First-principles data

crystal; symmetry; method; result
ordered Ti0.5Hf0.5Se2; Imma, No. 74; r2SCAN meta-GGA; "ρ 6.184 g/cm3; ⟨dNN⟩ 2.594 Å; a-axis lattice constant 7.335 Å; b 7.555 Å; cell length c 10.51 Å; average of the 6 shortest interatomic distances from the Hf site 2.656 Å"
B2LaNi3; P6/mmm, No. 191; r2SCAN meta-GGA; "ρ 7.945 g/cm3; ⟨dNN⟩ 2.273 Å; a-axis lattice constant 5.162 Å; cell length c 3.049 Å; average of the 4 shortest interatomic distances from the Ni site 2.132 Å"
BiNbO6Sn2; P4/mmm, No. 123; DFT (PBE); "ρ 6.861 g/cm3; ⟨dNN⟩ 2.238 Å; a-axis lattice constant 4.257 Å; cell length c 8.485 Å; average of the 12 shortest interatomic distances from the Sn site 3.008 Å"
S8SnTaW2; Pmm2, No. 25; PBE+D3(BJ); "ρ 6.707 g/cm3; ⟨dNN⟩ 2.437 Å; a-axis lattice constant 3.281 Å; b 11.86 Å; cell length c 5.877 Å; average of the 6 shortest interatomic distances from the Sn site 2.580 Å"